When Ca4HfTi3Si4O20 [P-1] (gap: G0W0, wavelength: 266, thickness: 500) is calculated with r²SCAN with independent particles and G0W0's gap, where absorption reaches 1 per μm (remark: by direct transitions alone, 0.12 eV above the indirect gap), the photon energy at α = 1 × 10⁴ cm⁻¹ is 5.76 eV.
We ran r²SCAN with independent particles and HSE06's gap, where absorption reaches 1 per μm on LiMg11HgAu5Al6O24 [P-1] and found that its photon energy at α = 1 × 10⁴ cm⁻¹ is 2.58 eV.